DFT results

According to PBE0-D3(BJ) on r2SCAN+rVV10 geometries, the reaction B-O + HCl → B-Cl + H-O of one molecule with one B-O bond in Si30B8O72 model of borosilicate glass with four B for every 15 Si (attack on B in one BO3 unit, breaking a representative 1.36 Å bond to the O that bridges 1 B and 1 Si at 143°) (remark: the glass is a bond-switching model; the highest of 2 saddles) has a theoretical Γ-point band gap of the cell at the transition state of 7.02 eV.
At the r2SCAN molecular dynamics level, one impact of a neutral 25 eV Kr atom on p(2×2)-reconstructed clean Si(100) with buckled dimers (normally incident on a substrate at 0 K, aimed 0.1 Å off the outermost silicon atom, along a line 0.10 Å from top-layer silicon and 1.82 Å from silicon 1.4 Å beneath the top, depths from the outermost substrate atom, negative on the vacuum side) (remark: one trajectory, not a mean) shows a projectile–nearest-atom separation at 1.3 fs of 3.91 Å, a projectile–nearest-atom separation at 9.9 fs of 3.26 Å, a projectile–nearest-atom separation at 18.5 fs of 2.63 Å, a projectile–nearest-atom separation at 27.4 fs of 2.08 Å, a projectile–nearest-atom separation at 37.3 fs of 1.80 Å and a projectile–nearest-atom separation at 51.5 fs of 2.37 Å.
At the harmonic transition-state theory on r2SCAN+rVV10//rev-vdW-DF2 level, the reaction Si2H6* → SiH3SiH2* + H* on Si-terminated MnP-type RhSi(011) (axes b < a < c) precovered with 4.4 CH2CHCH2 per nm² (1.58 nm² of surface per periodic cell) (remark: the same calculation in rev-vdW-DF2 missed its lab check on clean surfaces' barriers; an adsorbed state may be short-lived; the barrier may be too high, as the path starts above the reactants' lowest state; the layer rearranges into a higher form than its reference, and a lower one may exist; the saddle is mainly another motion than the bond's breaking) shows a log10(kf/s⁻¹) at 200 °C of -0.3, a log10(kf/s⁻¹) at 300 °C of 1.5 and a log10(kf/s⁻¹) at 400 °C of 2.8.
At the LAK ΔSCF on r2SCAN geometries level, an O atom (neighbours Ga at 1.92 Å (which has 4 O), Zn at 1.94 Å (4 O), Zn at 2.00 Å (4 O), Zn at 2.16 Å (4 O)) in amorphous gallium zinc oxide with an atomic Ga:Zn ratio of 2:1 (pristine, quenched model 4) (remark: not checked against measurements; a learned potential made the glass) shows a core-electron binding energy shift ΔCEBE of O 1s from the O mean in the defect-free film of 0.16 eV.
At the rev-vdW-DF2 level, gaseous GaC9H23N2, the monomer of Ga2(tBu)4(CH5N2)2 (CH5N2 has SMILES C[N-]N) (from the crystal with space group P21/c, 2 formula units per primitive cell, hypothetical packing copied from the Al analogue, an ordered model of a disordered crystal) shows a molecular dipole moment of 1.49 D and a lowest harmonic frequency of 21 cm⁻¹.
At the r2SCAN molecular dynamics level, a recoiling In atom in InP (F-43m) (bonded to 4 P, 144-atom cell at 0 K, kicked about 3° off [111], 3° from pointing at a bonded neighbour, on a line that passes 0.1 Å from the P atom 2.5 Å ahead, one trajectory after a recoil of 11.9 eV) shows a final N_vac(In) of 1, a final N_vac(P) of 0.00, a number of surviving interstitials, off-site atoms and antisites of 3, a number of replacement atoms (excluding antisites) of 0.00 and a distance between the initial and final positions of the primary knock-on atom (PKA) of 4.2 Å.
At the hybrid DFT (HSE06) level, a Ga–Ca defect pair (Ga_i–Ca_Ga) in beta-gallium sesquioxide (C2/m, #12) (charge +1, spin 1/2, on the Ga site with 6 O at a mean 2.00 Å, about C1 symmetry, nucleus: O with 3 Ga at 1.86 to 1.99 Å, 2.96 Å from the atom with the most spin) (remark: this charge is never the stable one) shows a smallest-magnitude principal value of the ¹⁷O hyperfine tensor of -73.9 MHz, a ¹⁷O HFC principal value Aii (second largest in magnitude) of -74.1 MHz, an oxygen-17 hyperfine interaction tensor eigenvalue farthest from zero of -114 MHz and a core correction A1c to the ¹⁷O Fermi-contact hyperfine coupling of 9.90 MHz.
According to r2SCAN+rVV10 + harmonic transition-state theory on rescaled r2SCAN geometries and vibrations, B diffusing interstitially in cobalt monosilicide (P213, #198) (remark: not checked against measurements; most of the impurity would be trapped at vacancies, so a measured diffusivity would be lower) has a log10 of the diffusion coefficient in m²/s at 100 °C of -28.2, a log10 of the diffusion coefficient in m²/s at 400 °C of -18.2, a log10 of the diffusion coefficient in m²/s at 800 °C of -13.5, an activation energy for diffusion from the Arrhenius slope at 400 °C of 1.66 eV and a common logarithm of the diffusion frequency factor D₀ in m²/s at 400 °C of -5.7.
According to DFT (PBEsol), Y-doped wurtzite ZnO with Y on 8.33% of cation sites and charge-compensating vacancies on 4.17% of cation sites (zero stress, one Zn42Y4O48 SQS supercell, coherent switching path through the planar layered-hexagonal structure) has a ferroelectric polarization Ps along c, half of the total reversal 2P_s of 85.5 μC cm⁻².
According to r2SCAN-D4/SMD//B3LYP-D4, the aqueous cleavage of the W-N bond of WO2(OH)-NHWO2OH (a cluster model of the oxidised surface of a nitride of W) by HF (3 further explicit waters, etchant at 1 mol/L, a path on which the metal first binds the new group) (remark: this method missed its lab check; includes the metal's uptake of water; the metal may hold too few waters; forms with a further bridge, which can be much lower, were left out) has a ΔGRC relative to isolated reactants (T = 25 °C) of -36.5 kJ/mol, a ΔG of TS1 for W-F bond formation at 25 °C with respect to the separate reactants of -26.5 kJ/mol, an intermediate free energy referenced to the free reactants (bond not yet broken, entering group other than water bonded to the metal, 25 °C) of -33.8 kJ/mol and a G_rel of the product complex (25 °C, reference: infinitely separated reactants) of -124.2 kJ/mol.
At the r2SCAN with a full core hole level, an O atom (neighbours Ga at 1.84 Å (which has 4 O), Zn at 1.99 Å (5 O), Zn at 1.99 Å (4 O), Zn at 2.11 Å (5 O)) in amorphous gallium zinc oxide with an atomic Ga:Zn ratio of 1:5 (quenched sample no. 3, free of defects, convolved with a 1 eV broadening function, energies calibrated on the observed peak of ZnO) (remark: such values missed their lab check; a learned potential made the glass) shows a leading-edge position of the O K-edge XAS at σ_abs = 0.25 Mb of 532.48 eV, a center of gravity of the O K-edge absorption from 528 to 548 eV of 538.78 eV, a photon energy of the 1st of 2 absorption maxima at the oxygen K edge of 534.8 eV and an O K-edge XAS peak position (peak 2 of 2) of 540.7 eV.
At the HISS level, interstitial oxygen near the interface between amorphous Al2O3 and the underlying amorphous In3GaZn2O8 (2.5 Å into the amorphous In3GaZn2O8 from interface 2, bonded to 1 Ga + 2 In + 1 Zn at charge +1, bonded to 3 In + 1 Zn at charge -2, Fermi level at the VBM of amorphous In3GaZn2O8, against O2 molecules) (remark: one site in one model; not checked against measurements) shows a formation energy of the 0 charge state of 0.91 eV and a formation energy of the -2 charge state of 5.72 eV.
At the DD-RSH-CAM level, a substitutional Fe impurity at the La site in A-type lanthanum sesquioxide (remark: this method missed its lab check on levels) shows a PL band width W(300 K) for hole capture by the -1 state of 0.85 eV.
According to r2SCAN+rVV10, Mn_5 cluster on the clean GaAs(110) surface (lowest-energy geometry found, no chemical reaction with the support) (remark: this method missed its lab check; a larger cell may hold a lower, longer shape; the flat form isn't level) has an energy gain per atom on clustering of isolated adatoms (positive if clustering is favourable) of 0.22 eV and a cluster binding energy per atom with respect to atoms in vacuum (> 0 if bound) of 2.55 eV.
According to hybrid DFT (HSE06), a Mg–Al defect pair (Mg_Ga–Al_Ga) in wurtzite gallium mononitride (P63mc, #186) (charge 0, spin 1/2, about C1 symmetry, nucleus: Ga with 4 N at 1.90 to 1.96 Å, 1.9 Å from the atom with the most spin) (remark: may not be the lowest state of this charge; not fully relaxed; the cell is far too small for this state) has a nuclear quadrupole coupling constant (NQCC) of gallium-69 of -12.6 MHz, a η of 0.13, a Voronoi spin population of the atom of -0.002 electrons, a spin-up minus spin-down s occupation in the atom's PAW sphere of -0.002 electrons, a l = 1 component of the spin population in the atom's PAW sphere of -0.002 electrons and a d-orbital spin population in the atom's PAW sphere of 0.003 electrons.
At the r2SCAN+rVV10 level, the band of the symmetric Si-C stretch of CH3 bonded to Mo and Si (one mode per cell) at the reacting site before the step F* + SiMe3* → SiMe3F (earlier: SiMe3F dissociates at its bond to F) on clean (110) surface of molybdenum (cell covering 1.1 square nanometres) shows an average length of the bonds undergoing the stretching vibration of 1.919 Å and a Cartesian force constant of the bonded pair projected onto the bond axis of 10.0 eV/Å².